With PW6B95-D3(BJ)//ωB97X-D3(BJ), we obtain for the gas-phase oxidative addition Ru(chd)(CO)2 + HBr → RuH(chd)Br(CO)2 (chd: 1,3-cyclohexadiene) (remark: the same calculation in ωB97M-V missed its lab check on transition metals' reaction enthalpies; the path may end in a higher isomer of the product) a reaction enthalpy at 298 K of -120.9 kJ/mol.
With r2SCAN-D4//ωB97X-D3(BJ), we obtain for the vapor-phase oxidative addition (OA) step RhCl(CO)2 + SiHCl3 → RhH(SiCl3)Cl(CO)2 (remark: the same calculation in ωB97M-V missed its lab check on transition metals' reaction enthalpies) a reaction enthalpy at 298 K of -89.7 kJ/mol.
With PBE0-D3(BJ)//ωB97X-D3(BJ), we obtain for the ligand redistribution Ta(CH3)4Cl(g) + Al(CH3)3(g) → Ta(CH3)5(g) + Al(CH3)2Cl(g) (remark: not checked against measurements) a reaction enthalpy at 298 K of 14.4 kJ/mol.
With ωB97M-V//ωB97X-D3(BJ), we obtain for CuI + SiHCl3 → Cu(SiCl3) + HI (silylation, gas phase) (remark: not checked against measurements) a reaction enthalpy at 298 K of 93.6 kJ/mol, a Gibbs energy of reaction at 100 °C and 1 bar of 94.9 kJ/mol, a Gibbs energy of reaction at 200 °C and 1 bar of 95.5 kJ/mol, a Gibbs energy of reaction at 300 °C and 1 bar of 96.0 kJ/mol and a Gibbs energy of reaction at 400 °C and 1 bar of 96.6 kJ/mol.
Calculations on the vapor-phase oxidative addition (OA) step Pt(CH3)2(CO) + N2H4 → Pt(CH3)2(NH2)2(CO) with r2SCAN-D4//ωB97X-D3(BJ) (remark: the same calculation in ωB97M-V missed its lab check on transition metals' reaction enthalpies) yield a reaction enthalpy at 298 K of -85.6 kJ/mol.
Calculations on the gas-phase ligand exchange Mo(CH2CHCH2)4 + Si2H6 → MoH(CH2CHCH2)3 + CH2CHCH2SiH2SiH3 with PBE0-D3(BJ)//ωB97X-D3(BJ) (remark: not checked against measurements) yield a reaction enthalpy at 298 K of 37.0 kJ/mol.
With r2SCAN-D4//ωB97X-D3(BJ), we obtain for the gas-phase reaction SiH2IN(CH3)2 + HI → SiHI2N(CH3)2 + H2 a reaction enthalpy at 298 K of -71.3 kJ/mol.
With PBE0-D3(BJ)//ωB97X-D3(BJ), we obtain for the vapor-phase oxidative addition (OA) step MoI4 + HI → MoHI5 (remark: the same calculation in ωB97M-V missed its lab check on transition metals' reaction enthalpies) a reaction enthalpy at 298 K of 80.9 kJ/mol.